Computed values

Crystal	Space group	Functional	Result
Ca2GdO3	P-3m1, No. 164	r²SCAN+rVV10	shear elastic modulus 85 GPa; E-modulus 210 GPa
Hf4AlN2	Cmcm, No. 63	r²SCAN	bulk modulus K 185 GPa